[DFT (r2SCAN)] tungstenite (tungsten disulfide) [P6_3/mmc, no. 194], H(i)–Mo(W), 2H polytype, at the measured lattice, charge 0, Cs symmetry, atom: the defect's H, with 1 S as neighbours: largest eigenvalue of the on-site force-constant matrix (all other atoms held fixed) = 14.9 eV/Å², middle eigenvalue of the on-site force-constant matrix with all other atoms held fixed = 1.65 eV/Å², smallest eigenvalue of the on-site force-constant matrix with all other atoms held fixed = 1.29 eV/Å², H − D isotopic difference in harmonic zero-point vibrational energy (ZPVE) = 58 meV
[DFT (r2SCAN)] alpha-gallium nitride, Si(Ga)–Mg(Ga), charge 0, C1 symmetry, atom: the defect's Si, with 4 N as neighbours: largest eigenvalue of the on-site force-constant matrix (all other atoms held fixed) = 33.6 eV/Å², middle eigenvalue of the on-site force-constant matrix with all other atoms held fixed = 29.0 eV/Å², smallest eigenvalue of the on-site force-constant matrix with all other atoms held fixed = 27.9 eV/Å²